Simulation summary

* VNiSi3 (P2/m): HSE06 hybrid DFT (remark: doubtful: the cell isn't fully relaxed) average volume per atom 14.0 Å3/atom